DFT results

compound; space group; theory; remark; ΔEf [eV/atom]
PbGe4; #166; PBEsol; -; 0.12
TaNb6WC4; #156; r2SCAN; -; -0.57
KAlSTe; #24; HSE06; doubtful: it includes the strain energy of another functional's geometry; -1.11
V2TiReS8; #38; BEEF-vdW; doubtful: it includes the strain energy of another functional's geometry; -0.90
Cu6NbVTe8; P-4m2; r2SCAN; -; -0.34
YScGa6; #123; HSE06; doubtful: it includes the strain energy of another functional's geometry; -0.55
NpCo2; #227; PET-OMat-S (machine-learned potential); -; -0.07
MnNi7; #187; HSE06; doubtful; -0.12
ZrW2MoC4; #12; rMS-RPBEl; doubtful: it includes the strain energy of another functional's geometry; -0.08
Tl2CrFCl3; #71; PBEsol; doubtful: it relaxed to a cell whose proportions differ from the given one's by over 8%; -1.23
BaNi2Si; R3m; vdW-DF2; doubtful: it includes the strain energy of another functional's geometry; -0.31
Ge7Si2C3; #8; MACE-MPA-0 (machine-learned potential); -; 0.40